DFT results

Q: What does r²SCAN give for tetragonal SiO2 (No. 136) (rutile-type structure, uniaxial tension along [110], other stresses relaxed) (remark: past the first instability in r2SCAN)?
A: The lowest phonon frequency (over a small supercell's wavevectors without the translations, negative if imaginary, at 5% tensile strain) is -1.45 THz, the lowest phonon frequency (over a small supercell's wavevectors without the translations, negative if imaginary, at 7.5% tensile strain) is -7.63 THz and the lowest phonon frequency (over a small supercell's wavevectors without the translations, negative if imaginary, at 12.5% tensile strain) is -11.17 THz.

Q: What does r²SCAN give for Ti2AlN (P63/mmc) (MAX-phase structure, in shear on (10-10) along [-12-10], other stresses relaxed)?
A: The lowest phonon frequency (over a small supercell's wavevectors without the translations, negative if imaginary, at 24.5% shear strain) is 2.51 THz.

Q: What does r²SCAN give for TiAl (P4/mmm) (L10 structure, in uniaxial strain normal to (110), lateral lattice held) (remark: past the first instability in r2SCAN)?
A: The lowest phonon frequency (over a small supercell's wavevectors without the translations, negative if imaginary, at 12% tensile strain) is -2.08 THz and the lowest phonon frequency (over a small supercell's wavevectors without the translations, negative if imaginary, at 21% tensile strain) is -2.90 THz.